Simulation summary

otherwise clean silicon (001)-(2×1) surface, reaction SiH2* → Si* + H2(g) (elimination from an adsorbed fragment; the group's H leaves with one of its own H atoms) bridging neighbouring atoms of two dimers in one row (Si and Si), slab model with a 2.36 nm² lateral cell by transition-state theory on HSE06-D3(BJ)//r2SCAN+rVV10 (remark: not checked against measurements; the reference surface relaxed to a lower form) -> log10 of k in 1/s for the activated step at a temperature of 400 °C -0.7, log10 of k in 1/s for the activated step at a temperature of 600 °C 2.6, log10 of k in 1/s for the activated step at a temperature of 800 °C 4.7, log10 of k in 1/s for the activated step at a temperature of 1000 °C 6.1
α-cristobalite SiO₂(101) with 4.9 single Si-OH groups per nm², etch step (*O)3Si(OH) + HF(g) + MeOH(g) → (*O)3SiF + CH3OH(g) + H2O(g) (HF replacing OH, with MeOH as the proton's relay), periodic surface cell, 1.63 nm² in area by transition-state theory on HSE06-D3(BJ)//r2SCAN+rVV10 (remark: r2SCAN+rVV10 missed its lab check on barriers; the products lie above the transition state) -> lg(k/s⁻¹) at 25 °C, reactant already adsorbed -5.1, lg(k/s⁻¹) at 250 °C, reactant already adsorbed 2.1, lg(k/s⁻¹) at 600 °C, reactant already adsorbed 5.9
Si₀.₅Ge₀.₅(100)-(2×1) with its dimer atoms each bearing one Cl, etch step (*Si)SiCl3 → *SiCl + SiCl2(g) (SiCl2 leaving; once the site has reacted with 2 HCl), periodic surface cell, 1.22 nm² in area by transition-state theory on rev-vdW-DF2//r2SCAN+rVV10 (remark: r2SCAN+rVV10 missed its lab check on barriers; includes the strain of a crowded layer; one random arrangement of the alloy) -> log10 of the rate constant of the barrier-crossing step at 25 °C, with k in s⁻¹ -9.6, log10 of the rate constant of the barrier-crossing step at 250 °C, with k in s⁻¹ 0.1, log10 of the rate constant of the barrier-crossing step at 600 °C, with k in s⁻¹ 5.3